Simulation summary

Formula & Space group & System & Method & Remark & Result & experiment \\
\hline
aluminum indium sulfide Al₃InS₆ & R3 & at the lattice parameters of Sc₃InS₆ & DFT-r2SCAN & without LO-TO splitting & highest optical phonon frequency at Γ 316 cm⁻¹ & - \\
Ba₂SrLa₃Ca₆ intermetallic & I4mm & - & PET-OMat-S (machine-learned potential) & - & ΔH_f 0.08 eV/atom & - \\
Zr₂PdNi₃In₂ intermetallic & P-4m2 & - & DFT-HSE06 & - & calculated energy band gap 0.00 eV & - \\
CsBiF4 & P4/mmm & - & DFT-PBEsol & - & ΔH_f -2.59 eV/atom & - \\
CuTaSn intermetallic & P6₃/mmc & - & DFT-PBEsol & - & ΔH_f 0.09 eV/atom & - \\
gold manganese oxide AuMnO₂ & C2/m & - & SCAN & not the ground state; doubtful: the gap is so narrow that the bands may be crossed or inverted & calculated energy band gap 0.10 eV & - \\
GeSi₃C₆ & Cm & - & DFT-HSE06 & - & calculated energy band gap 0.00 eV & - \\
SnGeS4 & I-4 & - & DFT-PBEsol & without LO-TO splitting & highest optical phonon frequency at Γ 385 cm⁻¹ & - \\
Ba₂Ag₅LaSe₅S & Cm & +1% (010) biaxial strain & DFT-PBEsol & - & E_strained − E_unstrained 1.349 meV per atom; mean in-plane normal stress in the tension-positive convention 0.864 GPa & - \\
calcium platinum germanide CaPtGe & Imm2 & - & r²SCAN+SOC & - & DOS near E_F (about ±0.2 eV) 0.332 states/eV per atom & - \\
NiWSe4 & P2/c & - & PBEsol+DMFT & - & max. long-lived d moment (PM state) 0.126 μ_B; largest instantaneous d-shell magnetic moment 0.960 μ_B; mass enhancement factor 1.122 & - \\
WZrS2Se2 & P3m1 & on the lattice of WVS2Se2 & r²SCAN+D3(BJ) & - & avg. NN distance r_NN 2.485 angstrom; average nearest-neighbor distance at the 6-coordinate Zr site 2.549 angstrom & - \\
4H-SiC & P63mc & at 7.5 GPa & DFT-PBEsol & - & elastic modulus C33 589.6 GPa; elastic modulus C44 160.3 GPa; ν_H 0.196; longitudinal wave speed c_L in a polycrystal 12.34 km/s; transverse elastic wave velocity in the polycrystal 7.583 km/s; Debye temperature from elastic wave velocities 1156 K & SiC (4H, P63mc) at ambient pressure: Poisson's ratio 0.14 (single crystal, 298 K), longitudinal speed of sound 13.5 km/s, Debye temperature 1300 K (300 K); SiC (hexagonal (4H, 6H), P63mc) at ambient pressure: C33 565 GPa (single crystal, one value given for both 4H and 6H), C44 169 GPa (single crystal, one value given for both 4H and 6H); SiC (phase not stated) at ambient pressure: transverse speed of sound 7.54 km/s (ceramic, armour-grade tile, density 3.152 g/cm3, ultrasonic) \\
Mg3V2O8 & Cmce & -0.5% biaxial strain in the (001) plane & DFT-r2SCAN & - & calculated energy band gap 3.73 eV & unstrained Mg3V2O8 (Cmce): optical gap 3.85 eV (fundamental absorption boundary, optical absorption) \\
YTiCu intermetallic & P4/nmm & - & DFT-PBEsol & without LO-TO splitting & highest optical phonon frequency at Γ 256 cm⁻¹ & - \\
lead tin oxide Pb₃SnO₆ & R-3 & -1% [11-20] uniaxial strain & DFT-HSE06 & - & calculated energy band gap 1.70 eV & - \\